Crystal  Case  Method  Remark  Quadrupole coupling C_Q of ¹⁷O [MHz]
amorphous InGaZnO4 (cooled at 3 K/ps)  O atom (bonded to 2 Ga and 2 Zn at 1.87 to 2.07 Å), defect-free, quenched sample 4  HSE06 on r²SCAN geometries  such values missed their lab check; a learned potential made the glass  2.98